* isolated neutral He–Kr atom pair, lowest-energy spin-unrestricted solution found: scalar-relativistic r²SCAN ⟨S^2⟩ at 0.07 Å separation 0.01, ⟨S^2⟩ at 0.1 Å separation 0.51, ⟨S^2⟩ at 0.125 Å separation 0.26, ⟨S^2⟩ at 0.15 Å separation 0.00, ⟨S^2⟩ at 0.2 Å separation 0.00, ⟨S^2⟩ at 0.25 Å separation 0.00
* an isolated pair of neutral Li and Be atoms, lowest electronic state found, spin-unrestricted: scalar-relativistic r²SCAN ⟨S^2⟩ at 1.2 Å separation 3.75, ⟨S^2⟩ at 1.3 Å separation 0.81, ⟨S^2⟩ at 1.4 Å separation 0.80, ⟨S^2⟩ at 1.5 Å separation 0.79, ⟨S^2⟩ at 1.6 Å separation 0.78, ⟨S^2⟩ at 1.8 Å separation 0.77
* isolated neutral Mo–Mo atom pair, lowest-energy spin-unrestricted solution found: scalar-relativistic r²SCAN ⟨S^2⟩ at 0.3 Å separation 2.01, ⟨S^2⟩ at 0.35 Å separation 0.00, ⟨S^2⟩ at 0.4 Å separation 1.77, ⟨S^2⟩ at 0.45 Å separation 2.00, ⟨S^2⟩ at 0.5 Å separation 2.02, ⟨S^2⟩ at 0.6 Å separation 2.01
* an isolated pair of neutral Mg and Si atoms, lowest electronic state found, spin-unrestricted: scalar-relativistic r²SCAN ⟨S^2⟩ at 0.1 Å separation 2.00, ⟨S^2⟩ at 0.125 Å separation 2.00, ⟨S^2⟩ at 0.15 Å separation 2.00, ⟨S^2⟩ at 0.2 Å separation 0.00, ⟨S^2⟩ at 0.25 Å separation 0.00, ⟨S^2⟩ at 0.3 Å separation 0.00
* an isolated pair of neutral Ca and Te atoms, lowest electronic state found, spin-unrestricted: scalar-relativistic r²SCAN ⟨S^2⟩ at 1.2 Å separation 2.00, ⟨S^2⟩ at 1.3 Å separation 2.01, ⟨S^2⟩ at 1.4 Å separation 2.01, ⟨S^2⟩ at 1.5 Å separation 0.00, ⟨S^2⟩ at 1.6 Å separation 0.20, ⟨S^2⟩ at 1.8 Å separation 0.00
* isolated neutral Sr–Ta atom pair, lowest-energy spin-unrestricted solution found: scalar-relativistic r²SCAN ⟨S^2⟩ at 1.4 Å separation 3.76, ⟨S^2⟩ at 1.5 Å separation 3.77, ⟨S^2⟩ at 1.6 Å separation 3.78, ⟨S^2⟩ at 1.8 Å separation 8.78, ⟨S^2⟩ at 2 Å separation 8.82, ⟨S^2⟩ at 2.2 Å separation 8.91
* isolated neutral Mo–Pd atom pair, lowest-energy spin-unrestricted solution found: scalar-relativistic r²SCAN ⟨S^2⟩ at 0.3 Å separation 0.00, ⟨S^2⟩ at 0.35 Å separation 2.02, ⟨S^2⟩ at 0.4 Å separation 0.00, ⟨S^2⟩ at 0.45 Å separation 2.28, ⟨S^2⟩ at 0.5 Å separation 12, ⟨S^2⟩ at 0.6 Å separation 6.27
* isolated neutral Be–Br atom pair, lowest-energy spin-unrestricted solution found: scalar-relativistic r²SCAN ⟨S^2⟩ at 1.4 Å separation 0.75, ⟨S^2⟩ at 1.5 Å separation 0.75, ⟨S^2⟩ at 1.6 Å separation 0.75
* isolated neutral Hf–Os atom pair, lowest-energy spin-unrestricted solution found: scalar-relativistic r²SCAN ⟨S^2⟩ at 1 Å separation 0.41, ⟨S^2⟩ at 1.1 Å separation 0.39, ⟨S^2⟩ at 1.2 Å separation 0.42, ⟨S^2⟩ at 1.3 Å separation 0.44, ⟨S^2⟩ at 1.4 Å separation 0.40, ⟨S^2⟩ at 1.5 Å separation 0.30
* isolated neutral S–I atom pair, lowest-energy spin-unrestricted solution found: scalar-relativistic r²SCAN ⟨S^2⟩ at 0.25 Å separation 0.75, ⟨S^2⟩ at 0.3 Å separation 3.75, ⟨S^2⟩ at 0.35 Å separation 0.75, ⟨S^2⟩ at 0.4 Å separation 0.76, ⟨S^2⟩ at 0.45 Å separation 0.77, ⟨S^2⟩ at 0.5 Å separation 3.76
* isolated neutral Ca–Cd atom pair, lowest-energy spin-unrestricted solution found: scalar-relativistic r²SCAN ⟨S^2⟩ at 3.25 Å separation 0.00
* isolated neutral Cd–I atom pair, lowest-energy spin-unrestricted solution found: scalar-relativistic r²SCAN ⟨S^2⟩ at 1.4 Å separation 0.75, ⟨S^2⟩ at 1.5 Å separation 0.75, ⟨S^2⟩ at 1.6 Å separation 0.75, ⟨S^2⟩ at 1.8 Å separation 0.75, ⟨S^2⟩ at 2 Å separation 0.75, ⟨S^2⟩ at 2.2 Å separation 0.75